1. Si-O bond breaking in Si(OH)3-OSi(CH3)3 by water attack aided by H3PO4 in water, as a cluster model of a silylated oxide or low-k film, 3 further explicit waters, etchant at 1 mol/L, an alternative to the lowest path found, associative path: r2SCAN-D4/SMD//B3LYP-D4 (remark: this method missed its lab check; a structure keeps a stray imaginary mode; the vibrations don't confirm a saddle) Gibbs energy barrier at 25 °C (largest rise from the reactants or any minimum reached first) 77.6 kJ/mol
2. Si-N cleavage reaction in the SiN_x wet etch by aqueous HF (model cluster Si(NH2)2(OH)-NHSiH3), 2 further explicit waters, etchant at 1 mol/L, an alternative to the lowest path found, associative path: PBE0-D3(BJ)/SMD//B3LYP-D4 (remark: this method missed its lab check; ωB97M-V's Si-N barriers are far below those from measured etch rates) Gibbs energy barrier at 25 °C (largest rise from the reactants or any minimum reached first) 70.3 kJ/mol
3. aqueous-phase oxidation of Ga(OH)2(H2O)-PH2 (a model cluster for GaP) with H2O2 at the Ga-P bond, 2 further explicit waters, etchant at 1 mol/L, multistep oxidation: r2SCAN-D4/SMD//B3LYP-D4 (remark: this method missed its lab check; the metal has fewer neighbors than in many solids, so may react far more easily than its film; the metal may hold too few waters; ωB97M-V's barriers on metals are below measured ones) Gibbs energy barrier at 25 °C (largest rise from the reactants or any minimum reached first) 57.1 kJ/mol, log10 of the Eyring rate per bond in s⁻¹ (25 °C, 1 mol/L of etchant) 2.8
4. aqueous cleavage of the Sn-O bond of Sn(CH3)(OH)2-OSn(OH)2CH3 (a cluster model of a tin-oxo resist) by water (helped by NH3), 3 further explicit waters, etchant at 1 mol/L, hydrolysis: r2SCAN-D4/SMD//B3LYP-D4 (remark: this method missed its lab check; the metal has fewer neighbors than in many solids, so may react far more easily than its film; the metal may hold too few waters; ωB97M-V's barriers on metals are below measured ones; forms with a further bridge, which can be much lower, were left out) Gibbs energy barrier at 25 °C (largest rise from the reactants or any minimum reached first) 31.0 kJ/mol, log10 of the Eyring rate per bond in s⁻¹ (25 °C, 1 mol/L of etchant) 7.4
5. the aqueous oxidation of the Si-Si bond of Si(SiH3)2F-SiH3 (a cluster model of silicon) by H2O2 with NH3, 3 further explicit waters, etchant at 1 mol/L, its parts already together, multistep oxidation: LC-ωPBE-D3(BJ)/SMD//B3LYP-D4 (remark: this method missed its lab check) Gibbs energy barrier at 25 °C (largest rise from the reactants or any minimum reached first) 52.1 kJ/mol, log10 of the Eyring rate per bond in s⁻¹ (25 °C, 1 mol/L of preassociated etchant) 3.7
6. the aqueous cleavage of the Si-O bond of Si(CH3)2-O in the ring Si(CH3)2O(SiH2O)3 (a cluster model of a low-k organosilicate) by F⁻, 3 further explicit waters, etchant at 1 mol/L, associative path: ωB97M-V/C-PCM//B3LYP-D4 (remark: this method missed its lab check) Gibbs energy barrier at 25 °C (largest rise from the reactants or any minimum reached first) 77.2 kJ/mol, log10 of the Eyring rate per bond in s⁻¹ (25 °C, 1 mol/L of etchant) -0.7
7. the aqueous cleavage of the Ge-H bond of GeH3-H by acid hydrolysis with H3O⁺, 3 further explicit waters, etchant at 1 mol/L, direct path with no adduct: LC-ωPBE-D3(BJ)/SMD//B3LYP-D4 (remark: this method missed its lab check; ωB97M-V's barriers for Ge and SiGe are far above those from measured etch rates) Gibbs energy barrier at 25 °C (largest rise from the reactants or any minimum reached first) 150.4 kJ/mol, log10 of the Eyring rate per bond in s⁻¹ (25 °C, 1 mol/L of etchant) -13.5
8. Si–H bond-breaking reaction of the model silicon cluster SiH(SiH3)(OH)-H with OH⁻ in water, 3 further explicit waters, etchant at 1 mol/L, associative path: LC-ωPBE-D3(BJ)/SMD//B3LYP-D4 (remark: this method missed its lab check) Gibbs energy barrier at 25 °C (largest rise from the reactants or any minimum reached first) 54.1 kJ/mol, log10 of the Eyring rate per bond in s⁻¹ (25 °C, 1 mol/L of etchant) 3.3
9. reaction SiF3-OSn(OH)3 + H3PO4 (aqueous Si–O cleavage, Sn silicate cluster model), 3 further explicit waters, etchant at 1 mol/L, an alternative to the lowest path found, associative path: ωB97M-V/SMD//B3LYP-D4 (remark: this method missed its lab check; the metal has fewer neighbors than in many solids, so may react far more easily than its film; the metal may hold too few waters; forms with a further bridge, which can be much lower, were left out) Gibbs energy barrier at 25 °C (largest rise from the reactants or any minimum reached first) 49.8 kJ/mol
10. Al-O bond breaking by acid hydrolysis (H3O⁺, aqueous) in the AlF2(H2O)-OAl(OH)2(H2O) cluster model of Al2O3, 3 further explicit waters, etchant at 1 mol/L, hydrolysis: LC-ωPBE-D3(BJ)/SMD//B3LYP-D4 (remark: this method missed its lab check; the metal has fewer neighbors than in many solids, so may react far more easily than its film; the metal may hold too few waters; ωB97M-V's barriers on metals are below measured ones; forms with a further bridge, which can be much lower, were left out) Gibbs energy barrier at 25 °C (largest rise from the reactants or any minimum reached first) 37.8 kJ/mol, log10 of the Eyring rate per bond in s⁻¹ (25 °C, 1 mol/L of etchant) 6.2
11. Si–O bond cleavage in SiF3-OSiH3 (a cluster model of SiO2) by H3PO4 in aqueous solution, 2 further explicit waters, etchant at 1 mol/L, an alternative to the lowest path found, associative path: PBE0-D3(BJ)/SMD//B3LYP-D4 (remark: this method missed its lab check) Gibbs energy barrier at 25 °C (largest rise from the reactants or any minimum reached first) 53.1 kJ/mol
12. Zr–O bond cleavage in Zr(OH)3-OZr(OH)3 (a cluster model of ZrO2) by H3PO4 in aqueous solution, 3 further explicit waters, etchant at 1 mol/L, an alternative to the lowest path found, a path on which the metal first binds the new group: ωB97M-V/SMD//B3LYP-D4 (remark: this method missed its lab check; the metal has fewer neighbors than in many solids, so may react far more easily than its film; the metal may hold too few waters; ωB97M-V's barriers on metals are below measured ones; forms with a further bridge, which can be much lower, were left out) Gibbs energy barrier at 25 °C (largest rise from the reactants or any minimum reached first) 58.7 kJ/mol
13. Si–O bond cleavage in SiF3-OSi(OH)3 (a cluster model of SiO2) by OH⁻ in aqueous solution, 4 further explicit waters, etchant at 1 mol/L, a second alternative to the lowest path found, associative path: ωB97M-V/SMD//B3LYP-D4 (remark: this method missed its lab check) Gibbs energy barrier at 25 °C (largest rise from the reactants or any minimum reached first) 63.0 kJ/mol
14. cleavage of the Si–O bond in the Al silicate model cluster Si(OH)3-OAl(OH)2(H2O) by aqueous HF in the presence of H3O⁺, 3 further explicit waters, etchant at 1 mol/L, its parts already together, associative path: ωB97M-V/C-PCM//B3LYP-D4 (remark: this method missed its lab check; the metal has fewer neighbors than in many solids, so may react far more easily than its film; the metal may hold too few waters; forms with a further bridge, which can be much lower, were left out) Gibbs energy barrier at 25 °C (largest rise from the reactants or any minimum reached first) 57.0 kJ/mol, log10 of the Eyring rate per bond in s⁻¹ (25 °C, 1 mol/L of preassociated etchant) 2.8
15. the aqueous cleavage of the Si-O bond of Si(OH)F2-OSiH3 (a cluster model of SiO2) by water, 4 further explicit waters, in pure water, associative path: DLPNO-CCSD(T)/CBS//B3LYP-D4 plus ωB97M-V/SMD solvation (remark: this method missed its lab check) Gibbs energy barrier at 25 °C (largest rise from the reactants or any minimum reached first) 57.0 kJ/mol, log10 of the Eyring rate per bond in s⁻¹ (25 °C, in pure water) 2.8
16. Si-O bond cleavage in SiF3-OSiH3 by H2O(aq) aided by AcOH, with SiF3-OSiH3 as a model cluster for SiO2, 3 further explicit waters, etchant at 1 mol/L, an alternative to the lowest path found, associative path: ωB97M-V/SMD//B3LYP-D4 (remark: this method missed its lab check; rough, as a constrained structure stands in for a saddle) Gibbs energy barrier at 25 °C (largest rise from the reactants or any minimum reached first) 29.4 kJ/mol
17. Si-Si bond-breaking attack of HF2⁻(aq) on the Si(OH)3-SiH2SiH3 cluster model of silicon, 3 further explicit waters, etchant at 1 mol/L, associative path: ωB97M-V/C-PCM//B3LYP-D4 (remark: this method missed its lab check) Gibbs energy barrier at 25 °C (largest rise from the reactants or any minimum reached first) 47.5 kJ/mol, log10 of the Eyring rate per bond in s⁻¹ (25 °C, 1 mol/L of etchant) 4.5
18. the aqueous cleavage of the Ga-As bond of GaCl2(H2O)-AsH2 (a cluster model of GaAs) by HBr, 3 further explicit waters, etchant at 1 mol/L, its parts already together, a path on which the metal first binds the new group: LC-ωPBE-D3(BJ)/SMD//B3LYP-D4 (remark: this method missed its lab check; the metal has fewer neighbors than in many solids, so may react far more easily than its film; the metal may hold too few waters; ωB97M-V's barriers on metals are below measured ones) Gibbs energy barrier at 25 °C (largest rise from the reactants or any minimum reached first) 38.4 kJ/mol, log10 of the Eyring rate per bond in s⁻¹ (25 °C, 1 mol/L of preassociated etchant) 6.1
19. In–As bond cleavage in In(OH)2(H2O)-AsH2 (a cluster model of InAs) by HF in aqueous solution, 4 further explicit waters, etchant at 1 mol/L, an alternative to the lowest path found, a path on which the metal first binds the new group: PBE0-D3(BJ)/SMD//B3LYP-D4 (remark: this method missed its lab check; the metal has fewer neighbors than in many solids, so may react far more easily than its film; the metal may hold too few waters; ωB97M-V's barriers on metals are below measured ones) Gibbs energy barrier at 25 °C (largest rise from the reactants or any minimum reached first) 97.4 kJ/mol
20. hydrolytic Si–N scission mediated by aqueous H3PO4 in a Si(OH)3-NHSi(NH2)3 cluster representing silicon nitride, 3 further explicit waters, etchant at 1 mol/L, associative path: PBE0-D3(BJ)/SMD//B3LYP-D4 (remark: this method missed its lab check; ωB97M-V's Si-N barriers are far below those from measured etch rates) Gibbs energy barrier at 25 °C (largest rise from the reactants or any minimum reached first) 67.7 kJ/mol, log10 of the Eyring rate per bond in s⁻¹ (25 °C, 1 mol/L of etchant) 0.9
21. the aqueous cleavage of the Si-O bond of Si(OH)2F-OSi(OH)3 (a cluster model of SiO2) by HF, 1 further explicit water, etchant at 1 mol/L, an alternative to the lowest path found, associative path: ωB97M-V/C-PCM//B3LYP-D4 (remark: this method missed its lab check) Gibbs energy barrier at 25 °C (largest rise from the reactants or any minimum reached first) 65.1 kJ/mol
22. wet-etch step in which HF and H3O⁺ in water jointly break the Si-Ge bond of the SiGe cluster model Si(GeH3)3-GeH3, 3 further explicit waters, etchant at 1 mol/L, its parts already together, direct path with no adduct: LC-ωPBE-D3(BJ)/SMD//B3LYP-D4 (remark: this method missed its lab check; ωB97M-V's barriers for Ge and SiGe are far above those from measured etch rates) Gibbs energy barrier at 25 °C (largest rise from the reactants or any minimum reached first) 163.5 kJ/mol, log10 of the Eyring rate per bond in s⁻¹ (25 °C, 1 mol/L of preassociated etchant) -15.9
23. the aqueous oxidation of the Si-C bond of Si(OH)F2-CH2SiH3 (a cluster model of SiC or SiCO) by H2SO5, 3 further explicit waters, etchant at 1 mol/L, its parts already together, multistep oxidation: PBE0-D3(BJ)/SMD//B3LYP-D4 (remark: this method missed its lab check) Gibbs energy barrier at 25 °C (largest rise from the reactants or any minimum reached first) 118.7 kJ/mol, log10 of the Eyring rate per bond in s⁻¹ (25 °C, 1 mol/L of preassociated etchant) -8.0
24. aqueous oxidation of the Si-H bond of Si-H on the dimer of a nine-atom cage cut from Si(100) and capped with H (a cluster model of silicon) by ClO⁻, 3 further explicit waters, etchant at 1 mol/L, an alternative to the lowest path found, one-step oxidation: PBE0-D3(BJ)/SMD//B3LYP-D4 (remark: this method missed its lab check; only the oxidant's O transfer was searched, and its Cl transfer may be much faster) Gibbs energy barrier at 25 °C (largest rise from the reactants or any minimum reached first) 73.4 kJ/mol